DFT results

DFT-PBE predicts that the (11-20) surface plane of Na6SbBi [P-6m2] (13.6 Å film) has a mean distance to the nearest neighbour of 3.116 Å, a distance between the film's outermost nuclei of 11.08 Å and a shortest distance between two atoms of 2.990 Å.

DFT (LDA) predicts that the (010) surface plane of AlGaAs2 [Cm] (9.9 Å film) has a mean distance to the nearest neighbour of 2.418 Å, a distance between the film's outermost nuclei of 8.360 Å and a shortest distance between two atoms of 2.386 Å.

PBE+D3(BJ) gives a sheet of LiCuHf2Se5 [Cmcm] (2 layers) a mean distance to the nearest neighbour of 2.557 Å, a height between the outermost atoms of 11.75 Å and a mean spacing of the layers of 6.335 Å.

DFT-PBE predicts that the (100) surface of CaBe2Ge2 [P4/nmm] (12.1 Å film) has a mean distance to the nearest neighbour of 2.469 Å, a distance between the film's outermost nuclei of 10.39 Å and a shortest distance between two atoms of 2.270 Å.

DFT-PBE predicts that the (100) surface plane of C11b WSi2 (4.8 Å film) has a mean distance to the nearest neighbour of 2.560 Å, a distance between the film's outermost nuclei of 3.164 Å and a shortest distance between two atoms of 2.548 Å.

PBE+D3(BJ) gives a sheet of Ge2CO2 [I-4m2] (1 layer) a mean distance to the nearest neighbour of 1.847 Å, a height between the outermost atoms of 4.207 Å and a lattice constant a of 3.117 Å.

DFT-PBEsol gives the (110) surface plane of chalcopyrite BeSnP2 (5.7 Å film) a mean distance to the nearest neighbour of 2.218 Å, a distance between the film's outermost nuclei of 4.393 Å and a shortest distance between two atoms of 2.112 Å.

DFT-PBEsol predicts that the (11-20) surface of IrCoNiSi6 [P3m1] (3.9 Å film) has a mean distance to the nearest neighbour of 2.292 Å, a distance between the film's outermost nuclei of 2.073 Å and a shortest distance between two atoms of 2.255 Å.

PBE+D3(BJ) gives a sheet of FeS [P4/nmm] (5 layers) (remark: doubtful) a mean distance to the nearest neighbour of 2.169 Å, a height between the outermost atoms of 22.11 Å and a mean spacing of the layers of 4.910 Å.

DFT-PBE predicts that the (110) surface plane of Li3PS2Se2 [Fmm2] (8.7 Å film) has a mean distance to the nearest neighbour of 2.251 Å, a distance between the film's outermost nuclei of 9.124 Å and a shortest distance between two atoms of 1.996 Å.

DFT-PBEsol predicts that the (001) surface plane of ReSTe [F-43m] (5.0 Å film) has a mean distance to the nearest neighbour of 2.440 Å, a distance between the film's outermost nuclei of 3.314 Å and a shortest distance between two atoms of 2.293 Å.

DFT-PBE predicts that the (11-20) surface plane of InGaAs2 [P3m1] (8.4 Å film) has a mean distance to the nearest neighbour of 2.519 Å, a distance between the film's outermost nuclei of 7.059 Å and a shortest distance between two atoms of 2.447 Å.

DFT-PBE predicts that the (010) surface plane of NbVP2 [Imm2] (4.9 Å film) has a mean distance to the nearest neighbour of 2.396 Å, a distance between the film's outermost nuclei of 3.302 Å and a shortest distance between two atoms of 2.336 Å.

DFT-PBE predicts that the (11-20) surface plane of MgZn4S4Se [R3m] (7.8 Å film) has a mean distance to the nearest neighbour of 2.327 Å, a distance between the film's outermost nuclei of 6.843 Å and a shortest distance between two atoms of 2.269 Å.

DFT-PBEsol predicts that the (11-20) surface plane of TlInS2-III (5.7 Å film) has a mean distance to the nearest neighbour of 2.602 Å, a distance between the film's outermost nuclei of 4.361 Å and a shortest distance between two atoms of 2.409 Å.

DFT-PBE predicts that the (10-11) surface of TiO2 [P3121] (3.9 Å film) has a mean distance to the nearest neighbour of 1.882 Å, a distance between the film's outermost nuclei of 2.020 Å and a shortest distance between two atoms of 1.878 Å.

DFT-PBEsol gives the (111) surface plane of Ti3Ag [Pm-3m] (9.3 Å film) a mean distance to the nearest neighbour of 2.792 Å, a distance between the film's outermost nuclei of 7.008 Å and a shortest distance between two atoms of 2.779 Å.

r²SCAN+D3(BJ) gives a sheet of HfZrSe2Te2 [P2/m] (2 layers) a mean distance to the nearest neighbour of 2.743 Å, a height between the outermost atoms of 10.24 Å and a mean spacing of the layers of 6.586 Å.

DFT-PBE gives the (110) surface plane of TiMoGe2Si2 [F222] (6.3 Å film) a mean distance to the nearest neighbour of 2.515 Å, a distance between the film's outermost nuclei of 5.819 Å and a shortest distance between two atoms of 2.481 Å.

DFT-PBEsol gives the (100) surface plane of InGaAlAs3 [Imm2] (8.2 Å film) a mean distance to the nearest neighbour of 2.477 Å, a distance between the film's outermost nuclei of 6.782 Å and a shortest distance between two atoms of 2.424 Å.

DFT-r2SCAN predicts that the (100) surface of TaAs2 [C2/m] (4.1 Å film) has a mean distance to the nearest neighbour of 2.595 Å, a distance between the film's outermost nuclei of 3.328 Å and a shortest distance between two atoms of 2.538 Å.

DFT-PBEsol predicts that the (11-20) surface plane of MgCdZn2S4 [P3m1] (9.8 Å film) has a mean distance to the nearest neighbour of 2.343 Å, a distance between the film's outermost nuclei of 8.622 Å and a shortest distance between two atoms of 2.230 Å.

PBE+D3(BJ) predicts that a sheet of SrZrTe6 [Amm2] (1 layer) has a mean distance to the nearest neighbour of 3.070 Å, a height between the outermost atoms of 9.168 Å and a lattice constant a of 4.304 Å.

DFT-PBEsol gives the (100) surface plane of WRuO4 [Cmmm] (13.5 Å film) a mean distance to the nearest neighbour of 1.915 Å, a distance between the film's outermost nuclei of 13.39 Å and a shortest distance between two atoms of 1.793 Å.

PBE+D3(BJ) gives a sheet of CuSnO2 [P4mm] (2 layers) a mean distance to the nearest neighbour of 2.023 Å, a height between the outermost atoms of 5.937 Å and a mean spacing of the layers of 4.382 Å.

DFT-PBEsol predicts that the (11-20) surface plane of AgCrS2 [R3m] (5.2 Å film) has a mean distance to the nearest neighbour of 2.315 Å, a distance between the film's outermost nuclei of 3.733 Å and a shortest distance between two atoms of 2.273 Å.

DFT-r2SCAN gives the (100) surface plane of stishovite (SiO2) [P42/mnm] (8.4 Å film) a mean distance to the nearest neighbour of 1.728 Å, a distance between the film's outermost nuclei of 8.058 Å and a shortest distance between two atoms of 1.683 Å.

DFT-PBEsol predicts that the (010) surface plane of Al4P3As [Cm] (3.9 Å film) has a mean distance to the nearest neighbour of 2.311 Å, a distance between the film's outermost nuclei of 2.663 Å and a shortest distance between two atoms of 2.293 Å.

DFT-PBE predicts that a (110) film of InAs (about 13 Å thick, with Sb for the outermost As) has a mean distance to the nearest neighbour of 2.681 Å, a height between the outermost atoms of 11.97 Å and a distance from a replaced site to the nearest atom of the rest of the film of 2.796 Å.

rVV10 predicts that a sheet of V2MoO8 [Cm] (2 layers) has a mean distance to the nearest neighbour of 1.733 Å, a height between the outermost atoms of 8.643 Å and a mean spacing of the layers of 4.394 Å.

DFT-PBEsol gives the (111) surface plane of β1-Ni3Si (8.0 Å film) a mean distance to the nearest neighbour of 2.418 Å, a distance between the film's outermost nuclei of 5.957 Å and a shortest distance between two atoms of 2.407 Å.

DFT-PBEsol gives the (100) surface plane of Hg5STe4 [Imm2] (6.8 Å film) a mean distance to the nearest neighbour of 2.675 Å, a distance between the film's outermost nuclei of 5.038 Å and a shortest distance between two atoms of 2.490 Å.